At the r²SCAN level, NaCuP2O6 (space group C2/c, no. 15) shows a mean atomic volume of 12.0 Å³ per atom.
According to r²SCAN, Sc5Ir3 (space group P4/ncc, no. 130) has a ΔEf of -0.91 eV per atom.
According to PBEsol, with faces that a learned potential relaxed and DFT didn't, scheelite-type zirconium orthogermanate has a formation energy of a 5 nm nanoparticle from MLIP-relaxed slabs (no DFT relaxation) of -2.507 eV per atom.
According to r²SCAN, Sr5CuIn2 (space group Ima2, no. 46) has a bulk elastic modulus of 25 GPa.
According to r²SCAN, Hf2Te (space group I4/mmm, no. 139) has a mass density of 12.26 g/cc, a cohesive energy Ec of 5.37 eV per atom and a density of states at the Fermi energy of 0.425 per eV per atom.
At the r²SCAN level, the (130) surface of MgSe (space group Cmcm) shows a surface energy σ of 0.44 J/m².
According to r²SCAN, LiCu5P2S8 (space group Pm, no. 6) has an optical dielectric constant calculated with r2SCAN of 7.71.
At the r²SCAN level, LaAgAlTaO6 (space group P4/nmm, no. 129) shows an optical dielectric constant calculated with r2SCAN of 4.73.
According to r²SCANh, La7Cu8GaO16 (space group C2/m, no. 12) has a magnetic moment of 0.00 μ_B/atom.
According to r²SCAN, V2W3Bi (space group I4/mmm, no. 139) has a mean atomic volume of 18.0 Å³ per atom.
At the r²SCAN level, Li3Hf6N8 (space group P-3m1) shows a mass density of 10.63 g/cc, an E_hull (compound itself excluded from the hull) of 53 meV/atom, a cohesive energy Ec of 6.44 eV per atom and a density of states at the Fermi energy of 0.14 per eV per atom.
At the the Wannier-Mott model (on r²SCAN's masses and permittivity) level, B1 zinc monosulfide (remark: by the Wannier-Mott model) shows a theoretical exciton binding energy Eb accounted for in the optical band gap of 0.03 eV.